Computed values

SCAN+rVV10 predicts that Hf2Ti3Ir in R-3m has a mean density of states in a window of roughly ±0.2 eV centred on E_F of 1.150 states/eV per atom.
HSE06 hybrid DFT gives RuIr2 in P-3m1 a mean density of states in a window of roughly ±0.2 eV centred on E_F of 0.641 states/eV per atom and a mean magnitude of the group velocity on the Fermi surface of 8.667 10⁵ m/s.
TM gives W2CuCS2 in P3m1 a mean density of states in a window of roughly ±0.2 eV centred on E_F of 0.446 states/eV per atom.
DFT-LDA gives Hf2ZrGa3 in Cmmm a mean density of states in a window of roughly ±0.2 eV centred on E_F of 0.667 states/eV per atom.
MS-PBEl predicts that Zr2WN in P63/mmc has a mean density of states in a window of roughly ±0.2 eV centred on E_F of 0.770 states/eV per atom.
N12 gives RhAuAg4 in Pmmm a mean density of states in a window of roughly ±0.2 eV centred on E_F of 0.616 states/eV per atom, a degree of spin polarisation around E_F of -26.48 % and a max. atomic spin moment m_s of 0.417 μB.
DFT (PBEsol) predicts that Sc2RuIn in P4/mmm (P = 1.5 GPa) has a mean density of states in a window of roughly ±0.2 eV centred on E_F of 0.361 states/eV per atom and a mean magnitude of the group velocity on the Fermi surface of 5.388 10⁵ m/s.
HSE06 hybrid DFT predicts that TiNi5Sb in P4/mmm (in the unit cell of TiPd5Sb) has a mean density of states in a window of roughly ±0.2 eV centred on E_F of 0.357 states/eV per atom.
r²SCAN+rVV10 gives LaZn3Si in I4mm a mean density of states in a window of roughly ±0.2 eV centred on E_F of 0.255 states/eV per atom.
r²SCAN+D3(BJ) predicts that TaMoS3Te in P3m1 ((0001)-plane biaxial strain: +2%, cell clamped out of plane) (remark: doubtful: two programs disagree under rVV10) has a mean density of states in a window of roughly ±0.2 eV centred on E_F of 0.234 states/eV per atom.
WC predicts that Li5Cu in P4/mmm (on the lattice of Ag5Cu) has a mean density of states in a window of roughly ±0.2 eV centred on E_F of 0.418 states/eV per atom.
r2SCAN meta-GGA predicts that Sc2PdCu in P4/mmm has a mean density of states in a window of roughly ±0.2 eV centred on E_F of 0.646 states/eV per atom and a mean magnitude of the group velocity on the Fermi surface of 5.413 10⁵ m/s.
r2SCAN meta-GGA predicts that Hf2Te in I4/mmm (in the unit cell of Ti2Te) has a mean density of states in a window of roughly ±0.2 eV centred on E_F of 0.522 states/eV per atom, a mean magnitude of the group velocity on the Fermi surface of 6.137 10⁵ m/s, an orientationally averaged unscreened plasma frequency of 5.600 eV, a bare in-plane plasma frequency ω_p,ab of 5.303 eV, a free-carrier plasma energy in the c direction of 6.152 eV and a direction-averaged resistivity scaling figure of merit (ρ_0λ) of 10.86 10⁻¹⁶ Ω m².
DFT-LDA predicts that ordered Al0.5In0.5Sc in P4/mmm has a mean density of states in a window of roughly ±0.2 eV centred on E_F of 0.932 states/eV per atom and a mean magnitude of the group velocity on the Fermi surface of 2.876 10⁵ m/s.
BEEF-vdW gives TaWN2 in Cmc21 a mean density of states in a window of roughly ±0.2 eV centred on E_F of 0.450 states/eV per atom.
DFT (PBEsol) gives MoRu3Si2 in P4/mmm a mean density of states in a window of roughly ±0.2 eV centred on E_F of 0.401 states/eV per atom, an orientationally averaged unscreened plasma frequency of 5.617 eV, a bare in-plane plasma frequency ω_p,ab of 6.427 eV, a free-carrier plasma energy in the c direction of 3.468 eV, a direction-averaged resistivity scaling figure of merit (ρ_0λ) of 10.60 10⁻¹⁶ Ω m² and a ρ_0λ within the basal plane of 8.024 10⁻¹⁶ Ω m².
DFT (PBEsol) gives Ti6InPb in Pm-3 a mean density of states in a window of roughly ±0.2 eV centred on E_F of 1.553 states/eV per atom, an arithmetic mean of the Voigt and Reuss shear moduli of 44.60 GPa, a Hill-averaged Young's modulus of 118.9 GPa, an elastic stiffness constant C11 of 210.0 GPa, an elastic stiffness constant C12 of 72.46 GPa and an elastic stiffness constant C44 of 33.15 GPa.
DFT (PBEsol) predicts that InBPSb in Pmm2 has a mean density of states in a window of roughly ±0.2 eV centred on E_F of 0.259 states/eV per atom.
v2-sregTM gives In4NAs3 in Amm2 a mean density of states in a window of roughly ±0.2 eV centred on E_F of 0.145 states/eV per atom.
HSE06 hybrid DFT predicts that SrCuSi in P-6m2 has a mean density of states in a window of roughly ±0.2 eV centred on E_F of 0.465 states/eV per atom and a mean magnitude of the group velocity on the Fermi surface of 6.125 10⁵ m/s.
HSE06 hybrid DFT gives white tin (Sn) ([100] axis strained uniaxially by +1.5%) a mean density of states in a window of roughly ±0.2 eV centred on E_F of 0.417 states/eV per atom, a mean magnitude of the group velocity on the Fermi surface of 14.25 10⁵ m/s, a strain energy per atom of 1.072 meV atom⁻¹ and a uniaxial stress (+ tensile, − compressive) of 0.615 GPa.
DFT-LDA gives IrGe in Pnma a mean density of states in a window of roughly ±0.2 eV centred on E_F of 0.552 states/eV per atom.
HSE06 hybrid DFT gives ζ′-Au5Sn (+1.5% strain along [0001], no Poisson relaxation) a mean density of states in a window of roughly ±0.2 eV centred on E_F of 0.209 states/eV per atom, a strain energy per atom of 2.167 meV atom⁻¹ and a uniaxial stress (+ tensile, − compressive) of 2.515 GPa.
SG4 gives Hf2ZrRh in P4/mmm (+1.6% uniaxial strain along [110], other dimensions held) a mean density of states in a window of roughly ±0.2 eV centred on E_F of 0.928 states/eV per atom, a mean magnitude of the group velocity on the Fermi surface of 3.480 10⁵ m/s, a strain energy per atom of 3.084 meV atom⁻¹ and a uniaxial stress (+ tensile, − compressive) of 3.292 GPa.
rev-vdW-DF2 predicts that Rh3In in I4/mmm has a mean density of states in a window of roughly ±0.2 eV centred on E_F of 1.086 states/eV per atom and a mean magnitude of the group velocity on the Fermi surface of 1.900 10⁵ m/s.
WC gives ZrIrZnIn in F-43m (+2% uniaxial strain along [110]) a mean density of states in a window of roughly ±0.2 eV centred on E_F of 0.237 states/eV per atom and a mean magnitude of the group velocity on the Fermi surface of 2.597 10⁵ m/s.
DFT-LDA gives AgY2 in P4/mmm (in the unit cell of MgY2) a mean density of states in a window of roughly ±0.2 eV centred on E_F of 1.056 states/eV per atom.
BEEF-vdW predicts that ZrRuNiMg in F-43m (on the lattice of ZrRuNiIn) has a mean density of states in a window of roughly ±0.2 eV centred on E_F of 0.399 states/eV per atom and a mean magnitude of the group velocity on the Fermi surface of 3.167 10⁵ m/s.
optPBE-vdW gives Ti3NbCN3 in R3m a mean density of states in a window of roughly ±0.2 eV centred on E_F of 0.389 states/eV per atom.
HSE06 hybrid DFT gives La2ZrScGe2 in Immm a mean density of states in a window of roughly ±0.2 eV centred on E_F of 0.969 states/eV per atom.
HSE06 hybrid DFT gives ordered Sn0.5Ge0.5 in R-3m a mean density of states in a window of roughly ±0.2 eV centred on E_F of 0.096 states/eV per atom.
vdW-DF-cx gives SnTaF6 in Fm-3m a mean density of states in a window of roughly ±0.2 eV centred on E_F of 1.521 states/eV per atom.